Computed values

BN [Fmm2] ((010) biaxial strain, ε = +1%) was studied in rev-vdW-DF2, where its softest optical mode frequency at q = 0 (negative if unstable) equals 748.4 1/cm.
Within PET-MAD-S 1.6 (machine-learned potential), Ti3HfIn2 [P4/mmm] is found to have a softest optical mode frequency at q = 0 (negative if unstable) of 63.53 1/cm.
Within DFT (PBEsol), MoSi2-type AlAu2 (uniaxially strained by +1.6% along [110]) is found to have a softest optical mode frequency at q = 0 (negative if unstable) of 86.20 1/cm.
Within PET-OMat-S (machine-learned potential), NbSi2Ta3 [Fmm2] is found to have a softest optical mode frequency at q = 0 (negative if unstable) of 94.03 1/cm.
AlBiNb6 [Pm-3] was studied in DFT (PBEsol), where its softest optical mode frequency at q = 0 (negative if unstable) equals 95.91 1/cm.
Within PET-OMAD-S (machine-learned potential), AuCaO2 [C2/m] is found to have a softest optical mode frequency at q = 0 (negative if unstable) of 73.01 1/cm, a directionally averaged lattice thermal conductivity κ_L at 300 K of 5.088 W/mK and an average κ_L at 300 K (isotopically pure) of 5.107 W/mK.
Al3PtY2 [R-3m] was studied in DFT (PBEsol), where its softest optical mode frequency at q = 0 (negative if unstable) equals 94.48 1/cm, its ρ_ph(300 K) in the ab plane equals 26.90 μΩ·cm, its phonon-induced electrical resistivity in the c direction at 300 K equals 19.12 μΩ·cm, its electron-phonon mass enhancement parameter λ equals 0.314 and its mean free path of electrons at 300 K equals 6.747 nm.
Within DFT (PBEsol), AgCl3Na2 [Immm] ((001) biaxial strain, ε = +2%) is found to have a softest optical mode frequency at q = 0 (negative if unstable) of 45.92 1/cm.
Within DFT (PBEsol), LaTe2 [C2/m] (+1.5% uniaxial strain along [100]) is found to have a softest optical mode frequency at q = 0 (negative if unstable) of 38.95 1/cm.
Within PET-MAD-S 1.6 (machine-learned potential), Cs3KRb2Au3F3 [Cm] is found to have a softest optical mode frequency at q = 0 (negative if unstable) of 30.51 1/cm.
AsLa2NbO8 [I-4m2] (under biaxial strain of +2% in the (100) plane, other dimensions fixed) was studied in r2SCAN meta-GGA, where its softest optical mode frequency at q = 0 (negative if unstable) equals 98.23 1/cm, its mean high-frequency relative permittivity equals 3.533 and its directionally averaged long-wavelength refractive index equals 1.880.
Within DFT (PBEsol), AuBrO2Sr2 [R-3m] (constrained to the Sr2AgO2Br lattice) is found to have a softest optical mode frequency at q = 0 (negative if unstable) of 50.82 1/cm, a mean high-frequency relative permittivity of 4.026, a directionally averaged long-wavelength refractive index of 2.006 and a Δn (n_e − n_o) of -0.012.
Within PET-OMAD-S (machine-learned potential), Ge3S2Se2Sn [R3m] (at p = 3 GPa) is found to have a softest optical mode frequency at q = 0 (negative if unstable) of 46.46 1/cm.
Within GAM, LiScTe2 [P-3m1] is found to have a softest optical mode frequency at q = 0 (negative if unstable) of 82.25 1/cm.
Ge3Mg2 [Pnnm] was studied in PET-OMat-S (machine-learned potential), where its softest optical mode frequency at q = 0 (negative if unstable) equals -74.11 1/cm.
MgSe3Sn [R-3] was studied in r2SCAN meta-GGA, where its softest optical mode frequency at q = 0 (negative if unstable) equals 66.19 1/cm.
Within HSE06 hybrid DFT, WRuPtPd [Pmmm] is found to have a softest optical mode frequency at q = 0 (negative if unstable) of -31.60 1/cm.
Within DFT (PBEsol), CdGeLi2Se2Te2 [Fmm2] (under biaxial strain of +2% in the (010) plane, other dimensions fixed) is found to have a softest optical mode frequency at q = 0 (negative if unstable) of 40.39 1/cm.
Within DFT (PBEsol), Ba2LuO6Pd [Fm-3m] is found to have a softest optical mode frequency at q = 0 (negative if unstable) of 80.97 1/cm.
AgMn2GaTe4 [I-42m] (on the lattice of AgMn2InTe4) was studied in SevenNet-l3i5 (machine-learned potential), where its softest optical mode frequency at q = 0 (negative if unstable) equals 44.81 1/cm.
AlPdRh2 [P4/mmm] was studied in HISS, where its softest optical mode frequency at q = 0 (negative if unstable) equals 137.4 1/cm.
Within PET-MAD-S 1.6 (machine-learned potential), As2CaSr2 [P-3m1] is found to have a softest optical mode frequency at q = 0 (negative if unstable) of 88.45 1/cm.
AsLiOSr2 [P4/mmm] was studied in DFT (PBEsol), where its softest optical mode frequency at q = 0 (negative if unstable) equals 73.59 1/cm.
Within HSE06 hybrid DFT, Nb2Pt [I4/mcm] (at p = 6 GPa) is found to have a softest optical mode frequency at q = 0 (negative if unstable) of 97.40 1/cm.